Task: estimate the HSE06 result for ZrAu5P (#123).
Answer: bulk modulus B0 122 GPa

Q: What does PET-OMat-S (machine-learned potential) give for V6RuCo (Pm-3)?
A: The volume is 13.1 A^3/atom.

Q: What does r2SCAN give for Sr2MnO3 (#71)?
A: The volume is 14.7 A^3/atom.

Task: estimate the PET-OMAD-S (machine-learned potential) result for Si2S3O (#5) (+2% (010) biaxial strain).
Answer: volume 21.0 A^3/atom